Calculated properties

mTASK predicts that the (11-20) surface of TiNb3CN3 (R3m) (7.7 Å film) has a workfunction of 2.36 eV.
r2SCAN meta-GGA gives Te$_{\mathrm{Sb}}$ in Ga$_{5}$As$_{3}$Sb$_{2}$ (Cm, #8) (1 in 6) (remark: doubtful) a substitution energy E$_{sub}$ of 0.48 eV.
r2SCAN meta-GGA predicts that the (10$\bar{1}$0) face of AlGeO$_{3}$ (P$\bar{3}$1m, #162) (16.8 Å film) has an EA of 3.06 eV.
r2SCAN meta-GGA gives Pt$_{2}$Ge (P31m, #157) a unit-cell parameter a of 6.718 Å and a c of 3.564 Å.
MS-B86bl predicts that Sr3Al3Ge2NbO14 (P321) has a formation energy from the elements of -2.64 eV/atom.
DD-PBE0 gives Sc$_{3}$InN$_{4}$ (Cmmm, #65) a calculated largest gap near E$_{F}$ of 1.447 eV and a calculated energy gap between occupied and unoccupied states of 1.447 eV.
r²SCAN+SOC gives the (11-20) surface of SrLaPt2P2 (P-3m1) (4.1 Å film) a workfunction of 3.50 eV.
r²SCAN+SOC predicts that Sb substituting for Sn (6-fold site) in YV6Sn6 (P6/mmm) (1 in 18) has a substitution energy E$_{sub}$ of -0.30 eV.
r²SCAN+SOC gives Cd substituting for Zn in MgZnSn (Cmc21) (1 in 8) a near-Fermi-level density of states (DOS, window half-width ≈ 0.4 eV) of 0.219 states/eV per atom.
PET-OMAD-S (machine-learned potential) predicts that the (11$\bar{2}$0) face of YScPd$_{4}$Sn$_{2}$ (R$\bar{3}$m, #166) (11.6 Å film) has a surface formation energy of 1.08 J m⁻².
HSE06 hybrid DFT gives Ni$_{\mathrm{Mo}}$ in scheelite-type calcium molybdenum oxide (I4$_{1}$/a, #88) (1 in 4) (remark: doubtful: it includes the strain energy of another functional's geometry) a substitution energy E$_{sub}$ of 10.79 eV.
mTASK gives Pb substituting for Bi in La5Cu2Bi (I4/mcm) (1 in 4) a near-Fermi-level density of states (DOS, window half-width ≈ 0.4 eV) of 0.866 states/eV per atom.
HSE06 hybrid DFT predicts that TiAu$_{9}$ (C2/m, #12) has a calculated bandgap energy of 0.00 eV.
HSE06 hybrid DFT predicts that the (11-20) surface of Hf2ZnN (R-3m) (9.6 Å film) has a near-Fermi-level density of states (DOS, window half-width ≈ 0.2 eV) of 0.368 states/eV per atom.
PET-OMAD-S (machine-learned potential) predicts that V$_{\mathrm{S}}^{0}$ in Rh$_{3}$InPbS$_{2}$ (R$\bar{3}$m, #166) (28-atom cell, from the pure elements) has a formation energy of 2.47 eV.
DFT-LDA gives As substituting for P in IrPTe (Pbca) (1 in 8) (remark: doubtful: it includes the strain energy of another functional's geometry) a substitution energy E$_{sub}$ of 0.51 eV.